Simulation summary

monoclinic SnGaTi4 (space group C2/m) | WC | DOS within ~0.2 eV of EF: 0.721 states/eV per atom
monoclinic ZnPbSe2 (space group Cm) | HISS | theoretical band gap: 1.30 eV